Calculated properties

Compound & Space group & Functional & Result \\
\hline
Cs$_4$Se$_{13}$Tc$_6$ & C2/c, monoclinic & r²SCAN+rVV10 & effective hole mass m$_h$ parallel to [101] 1.3 m0; hole mass m$_h$ at 18 degrees from [10−1] 2.6 m0; hole effective mass along [010] 7.9 m0 \\
Mn$_2$NZn & Cmcm, orthorhombic & r2SCAN & net magnetic moment μ 0.0 μB per atom \\
F$_6$HgRb$_2$ & Fm-3m, cubic & r²SCAN shifted to the HSE06 gap & α$_{dir}$(589 nm) 0.00 per μm; ideal solar cell efficiency for a 0.5 μm thick absorber with direct absorption only 8.2 % \\
LaLi$_2$N$_4$Tc & Pmn2$_1$, orthorhombic & r2SCAN & Bader partial charge averaged over Li sites 0.88 e; Bader partial charge averaged over La sites 2.00 e; Bader partial charge averaged over Tc sites 2.00 e; Bader partial charge averaged over N sites -1.44 e \\
Ag$_6$F$_{12}$P & R-3, rhombohedral & r2SCAN & ρλ along the worst axis 388 ×10⁻¹⁶ Ω m²; degree of spin polarization of the current -99 % \\
ZrCo4Al8 & I4/mmm & r2SCAN & calculated band gap E$_g$ 0.0 eV \\
P$_7$Rb$_3$S$_{25}$Ti$_3$ & P6$_3$, hexagonal & r²SCAN+rVV10 & shear elastic modulus 6.5 GPa; tensile modulus 17.2 GPa; ν 0.32; density 2.38 g/cc; B 15.4 GPa; universal anisotropy 0.51 \\
Ga$_3$In$_2$Zn & Cm, monoclinic & r2SCAN & principal EFG component V$_{zz}$ at the Zn site -2.76 ×10²¹ V/m²; η$_Q$(Zn) 0.30; absolute value of the nuclear quadrupole coupling constant of zinc 8.14 MHz; highest nuclear quadrupole resonance frequency of zinc 2.40 MHz \\